Relaxed structures from a DFT study of atomic Zn adsorbed on Ru(0001) precovered with 15.7 Zn per nm²

They can include metastable forms and reference structures, such as a clean host or a free molecule. Learned potentials proposed many of the starting structures, and made any amorphous part.

A slab (Ru64Zn17), relaxed in rev-vdW-DF2 with the first 32 atoms held:
81
Lattice="10.8425 0 0 -5.4212 9.3898 0 0 0 22.5" pbc="T T F"
Ru 0 1.565 6
Ru 2.711 1.565 6
Ru 5.421 1.565 6
Ru 8.132 1.565 6
Ru -1.355 3.912 6
Ru 1.355 3.912 6
Ru 4.066 3.912 6
Ru 6.777 3.912 6
Ru -2.711 6.26 6
Ru 0 6.26 6
Ru 2.711 6.26 6
Ru 5.421 6.26 6
Ru -4.066 8.607 6
Ru -1.355 8.607 6
Ru 1.355 8.607 6
Ru 4.066 8.607 6
Ru 1.355 0.783 8.138
Ru 4.066 0.783 8.138
Ru 6.777 0.783 8.138
Ru 9.487 0.783 8.138
Ru 0 3.13 8.138
Ru 2.711 3.13 8.138
Ru 5.421 3.13 8.138
Ru 8.132 3.13 8.138
Ru -1.355 5.477 8.138
Ru 1.355 5.477 8.138
Ru 4.066 5.477 8.138
Ru 6.777 5.477 8.138
Ru -2.711 7.825 8.138
Ru 0 7.825 8.138
Ru 2.711 7.825 8.138
Ru 5.421 7.825 8.138
Ru 0.007 1.561 10.262
Ru 2.72 1.56 10.262
Ru 5.428 1.56 10.254
Ru 8.141 1.56 10.255
Ru -1.347 3.907 10.255
Ru 1.363 3.907 10.264
Ru 4.072 3.907 10.253
Ru 6.784 3.908 10.255
Ru -2.703 6.257 10.254
Ru 0.008 6.257 10.26
Ru 2.717 6.256 10.259
Ru 5.429 6.257 10.253
Ru -4.057 8.601 10.262
Ru -1.347 8.603 10.264
Ru 1.362 8.602 10.26
Ru 4.074 8.604 10.264
Ru 6.782 0.79 12.342
Ru 5.428 3.127 12.35
Ru -1.359 5.469 12.342
Ru 4.081 5.469 12.343
Ru 6.782 5.473 12.35
Ru 1.361 0.779 12.355
Ru 4.073 0.782 12.355
Ru 9.493 0.782 12.355
Ru 0.004 3.125 12.355
Ru 2.719 3.126 12.354
Ru 8.136 3.128 12.351
Ru 1.362 5.479 12.373
Ru -2.706 7.819 12.355
Ru 0.01 7.819 12.372
Ru 2.712 7.818 12.373
Ru 5.429 7.819 12.354
Zn 1.361 3.882 14.547
Zn -0.087 6.209 14.529
Zn 2.809 6.203 14.531
Zn -1.377 8.62 14.546
Zn 4.095 8.618 14.547
Zn 1.355 8.708 14.529
Zn 0.009 1.56 14.556
Zn 2.71 1.561 14.554
Zn 5.415 1.587 14.551
Zn 8.147 1.585 14.551
Zn -1.365 3.889 14.551
Zn 4.086 3.889 14.552
Zn 6.78 3.91 14.552
Zn -2.732 6.254 14.551
Zn 5.452 6.255 14.552
Zn -4.063 8.61 14.554
Zn 1.372 7.033 16.491

A slab (Ru64Zn17), relaxed in rev-vdW-DF2 with the first 32 atoms held:
81
Lattice="10.8425 0 0 -5.4212 9.3898 0 0 0 22.5" pbc="T T F"
Ru 0 1.565 6
Ru 2.711 1.565 6
Ru 5.421 1.565 6
Ru 8.132 1.565 6
Ru -1.355 3.912 6
Ru 1.355 3.912 6
Ru 4.066 3.912 6
Ru 6.777 3.912 6
Ru -2.711 6.26 6
Ru 0 6.26 6
Ru 2.711 6.26 6
Ru 5.421 6.26 6
Ru -4.066 8.607 6
Ru -1.355 8.607 6
Ru 1.355 8.607 6
Ru 4.066 8.607 6
Ru 1.355 0.783 8.138
Ru 4.066 0.783 8.138
Ru 6.777 0.783 8.138
Ru 9.487 0.783 8.138
Ru 0 3.13 8.138
Ru 2.711 3.13 8.138
Ru 5.421 3.13 8.138
Ru 8.132 3.13 8.138
Ru -1.355 5.477 8.138
Ru 1.355 5.477 8.138
Ru 4.066 5.477 8.138
Ru 6.777 5.477 8.138
Ru -2.711 7.825 8.138
Ru 0 7.825 8.138
Ru 2.711 7.825 8.138
Ru 5.421 7.825 8.138
Ru 0.009 1.561 10.262
Ru 2.718 1.56 10.253
Ru 5.429 1.561 10.262
Ru 8.14 1.56 10.261
Ru -1.347 3.907 10.261
Ru 1.363 3.908 10.257
Ru 4.074 3.908 10.258
Ru 6.784 3.908 10.262
Ru -2.704 6.257 10.26
Ru 0.006 6.256 10.251
Ru 2.718 6.256 10.257
Ru 5.429 6.256 10.253
Ru -4.058 8.603 10.26
Ru -1.349 8.603 10.26
Ru 1.364 8.603 10.261
Ru 4.074 8.602 10.262
Ru 1.362 0.783 12.353
Ru 4.072 0.783 12.354
Ru 6.782 0.778 12.356
Ru 9.494 0.778 12.356
Ru 0.008 3.128 12.354
Ru 2.716 3.128 12.352
Ru 5.426 3.127 12.355
Ru 8.139 3.127 12.356
Ru -1.345 5.472 12.352
Ru 1.361 5.474 12.352
Ru 4.07 5.474 12.352
Ru 6.779 5.472 12.354
Ru -2.704 7.821 12.383
Ru 0.01 7.818 12.352
Ru 2.716 7.819 12.354
Ru 5.424 7.819 12.353
Zn 2.715 1.581 14.547
Zn -2.702 6.154 14.527
Zn 0.02 6.248 14.548
Zn 5.41 6.248 14.547
Zn -4.157 8.66 14.527
Zn -1.259 8.653 14.527
Zn -0.011 1.586 14.555
Zn 5.441 1.582 14.556
Zn 8.136 1.563 14.556
Zn -1.339 3.888 14.556
Zn 1.365 3.913 14.554
Zn 4.066 3.912 14.554
Zn 6.771 3.887 14.556
Zn 2.714 6.251 14.554
Zn 1.385 8.605 14.556
Zn 4.042 8.607 14.555
Zn -2.72 7.831 16.512
